[LAK on r²SCAN geometries] amorphous InGaZnO4, Ga atom (bonded to 4 O; 3.84 Å from the defect) at an O vacancy (charge +2; the missing O was bonded to 2 Ga and 1 Zn; nearest metals Zn at 1.9 Å, Ga at 2.1 Å, Ga at 2.7 Å, In at 3.6 Å and Ga at 3.8 Å) (remark: such values missed their lab check; a learned potential made the glass; includes a lasting rearrangement of the glass): C_Q(⁷¹Ga) = 12.9 MHz